Calculated properties

crystal & space group & case & functional & remark & result \\
\hline
the product complex of the gas-phase ligand exchange Pt(MeCp)(CH3)3 + AlH3 → PtH(CH3)3 + AlH2(MeCp) & - & singlet & ωB97X-D3(BJ) & - & distance between the Al and C atoms that become bonded in the reaction 2.04 angstrom; Mayer bond order for the aluminum–carbon bond established in the course of the reaction 0.99 \\
α-cristobalite SiO2(101) with 4.9 single silanols per nm² & - & C atom (in C3H7AlO; bonded to 3 H and C; one of 2 alike) of the adsorbed product of the step O-AlMe(OiPr)* + H → O-Al(OiPr)* + CH4 (earlier: AlMe2(OiPr) monomer binds at O-H and loses Me as CH4), coverage 0.61 per nm² & HSE06 ΔSCF on r²SCAN+rVV10 geometries & its lab check passed, but had no case like this; the product may have lower forms & E$_{B}$(C 1s) (adsorbate-free surface E$_{vac}$ = 0, calibrated to one experimental line) 289.95 eV \\
GaAs (gallium monoarsenide) & F$\bar{4}$3m & As primary knock-on atom (PKA), 144-atom simulation box at 0 K, one trajectory at recoil energy 17.2 eV, 4 bonded Ga neighbours, knock-on along [0.32 -0.48 1] at 26° to the direction towards one of them, Ga atom 2.2 Å forward along the recoil axis and 1.1 Å off it & r²SCAN molecular dynamics & - & E$_{pot}$(t = 677.38 fs) − E$_{pot}$(perfect crystal) 10.55 eV; E$_{pot}$(t = 1012.48 fs) − E$_{pot}$(perfect crystal) 8.54 eV \\
Ir(cyclo[C(CHCH3)CHCHCHCH]) adsorbed on Si-terminated IrSi(011) (axes b < a < c) & - & - & rev-vdW-DF2 & this method missed its lab check & formation energy, ΔE$_{form}$, using solid Ir, CH$_{4}$ gas and H$_{2}$ gas as references 5.70 eV \\
structurally distorted (100)-oriented cubic TaN with a bare surface & - & In atom (in CH3In; bonded to C, and to Ta of the surface) of reacted InMe3 (split into CH3In (on Ta) and 2 × CH3 (on Ta)), at a coverage of 0.65/nm² & RPBE ΔSCF on r²SCAN+rVV10 geometries & not checked against measurements; the thin slab distorts; the surface is metastable, as it has a lower form; the slab is probably too thin, so it may be 0.4 eV off; other products may be lower & core-level In 3d5/2 binding-energy shift (relative to In bonded to 3 C in gaseous InMe3, after adding the adsorbate-free surface's work function) -2.16 eV \\
corundum (aluminum(III) oxide) & - & La at the Al position, charge state 0, optimized geometry with off-center La, directional average & PBEsol (partly with r²SCAN force constants) + T-matrix and Boltzmann transport & the same calculation in r2SCAN missed its lab check; may not be converged in the phonon mesh & defect concentration at which κ$_{latt}$(300 K) is 10% below its defect-free value 1.6e+19 cm^-3; defect concentration at which κ$_{latt}$(300 K) is 50% below its defect-free value 2.7e+20 cm^-3 \\
reaction of HF with Si(OSiH$_{3}$)$_{2}$F–OSiH$_{3}$ (model compound for SiO$_{2}$) that cleaves the Si–O linkage in aqueous solution & - & associative attack at 1 molar etchant, with 3 more water molecules included explicitly & r²SCAN-D4/SMD//B3LYP-D4 & this method missed its lab check; the change with temperature is unreliable & log10 of the Eyring rate constant per bond (s⁻¹) at 80 °C and 1 M etchant 4.7 \\
surface reaction CH$_{2}$_ads → CH_ads + H_ads on single-crystal Co(0001) & - & - & optB88-vdW//rev-vdW-DF2 & not checked against measurements & reaction energy relative to isolated adsorbed species, without coadsorbate interactions -0.37 eV \\